WC run on Na2LiLu3Rh3Sb3 (Imm2, #44) (remark: doubtful: it includes the strain energy of another functional's geometry) finished: energy of mixing from LiLuRhSb and NaLuRhSb in the F-43m structure = 4.218 meV/atom